First-principles data

- bare Cu(111) slab, reaction HfCp2Me2 → HfC11H13* + CH3* (HfCp2Me2 = bis(cyclopentadienyl)dimethylhafnium) at a full inhibitor layer of aniline (bound by aniline → C6H6N* + ½ H2; 5.4 per nm²), less one molecule per cell,, 1.48 nm² cell, gas at 10 Pa: transition-state theory on r2SCAN+rVV10 (remark: not checked against measurements; a surface atom is drawn up, over an unknown barrier; from a constrained structure, not a true saddle; with estimated vibrations) log10 of the pre-exponential factor for the reaction from the adsorbed state in s⁻¹ at 250 °C 12.0, log10 of the rate constant from the adsorbed state in s⁻¹ at 250 °C -33.6
- amorphous HfO2 with 6.7 OH/nm², reaction Hf(NMe2)4 → HfC8H24N4(H)* (in which the surface's O-H bond parts, with what it took from the surface in brackets; Hf(NMe2)4 = tetrakis(dimethylamido)hafnium) at a full inhibitor layer of 1,2-ethanedithiol (bound by ethanedithiol + OH* → C2H5S2* + H2O; 3.3 per nm²), 1.19 nm² cell, gas at 10 Pa: transition-state theory on r2SCAN+rVV10 (remark: not checked against measurements; one patch of a glass that a learned potential made; with estimated vibrations) log10 of the pre-exponential factor for the reaction from the adsorbed state in s⁻¹ at 250 °C 11.3, log10 of the rate constant from the adsorbed state in s⁻¹ at 250 °C 7.1